Calculated properties

Calculations on a Ru substitutional on Ga in Mg2Ga2SeS4 (P-3m1) with the study of a defect in HSE06 (on r²SCAN+rVV10's structures) yield a HSE06 defect acceptor level above the VBM of 0.50 eV and a deepest defect transition level measured from the nearer of the VBM and CBM (HSE06) of 0.50 eV.
With the study of a defect in HSE06 (in r²SCAN+rVV10's lattice), we obtain for a Co substitutional on Cd in CdC2O2N2H6I2 (P-1) a HSE06 defect acceptor level above the VBM of 3.08 eV and a deepest defect transition level measured from the nearer of the VBM and CBM (HSE06) of 0.97 eV.